Simulation summary

Task: estimate the r²SCAN result for ordered Ba0.25Ca0.75O2 (space group P2/c).
Answer: magnetic moment 0.00 μB per atom

Task: estimate the r²SCAN result for a (111)-oriented surface of TaIr7 (space group Fm-3m).
Answer: surface energy per unit area 2.56 J/m^2

Q: What does r²SCAN give for the (131) surface of TiTaB3 (space group Cmcm)?
A: The WF is 4.42 eV.

Q: What does r²SCAN give for Cs2PtTe2S (space group P-1)?
A: The band gap temperature coefficient near 300 K at fixed lattice (r2SCAN phonons) is -0.750 meV/K.